Simulation summary

compound; symmetry; system; method; result
Zn4Se3S; P-43m; (100) surface; r2SCAN; surface energy γ 0.63 J/m²
boron nitride (110) (F-43m)/zirconia(111) (Fm-3m) interface, lattice match 2; -; -; r²SCAN+rVV10 with HSE06 band edges; "valence band discontinuity ΔEv (positive if higher in the film) 0.893 eV; conduction band discontinuity ΔEc (positive if higher in the film) 1.69 eV"
Al0.6875Ga0.3125As0.4375P0.1875Sb0.375/AlAs on GaAs(001); -; -; HSE06+SOC; "conduction band discontinuity ΔEc (positive if higher in the second layer) -0.0845 eV; valence band discontinuity ΔEv (positive if higher in the first layer) 0.724 eV; calculated band gap Eg of the first layer 1.33 eV; calculated band gap Eg of the second layer 1.97 eV"
1L-platinum diselenide/1L-copper tungsten sulfide; -; -; r²SCAN+rVV10; "Eb 13.7 meV/Å^2; vdW gap width 3.27 Å; interfacial dipole -0.00142 eV"